formula  symmetry  case  method  result
TiMoSi₂  #25  -  optB88-vdW  D(E) averaged from about 0.2 eV below to about 0.2 eV above EF 0.471 states/eV per atom; mean carrier speed at the Fermi energy 5.130 10⁵ m/s
MgMn4S6  R-3  -  DFT (PBEsol)  volume per atom 15.2 Å3/atom
La₂PdCoSi₄  #38  16 GPa  DFT (PBEsol)  D(E) averaged from about 0.2 eV below to about 0.2 eV above EF 0.344 states/eV per atom
Ta₂Nb₂VMoN₆  #174  +1% uniaxial deformation along [0001]  DFT (r2SCAN)  calculated energy band gap 0.00 eV